Simulation summary

With rVV10, we obtain for an isolated sheet of BiCO3 (No. 166) (1L) a cleavage energy of 0.49 J/m2. With r²SCAN+D3(BJ), we obtain for an isolated sheet of S3SbSc (No. 11) (1L) a cleavage energy of 0.30 J/m2. Calculations on an isolated sheet of Cl2Ti (No. 42) (2-layer) with MACE-MPA-0+D3(BJ) (machine-learned potential) yield a cleavage energy of 0.41 J/m2. Calculations on a sheet of Sn2Mo2S5Se3 (Cm) (2 layers) with r²SCAN+D3(BJ) yield a cleavage energy of 0.39 J/m2.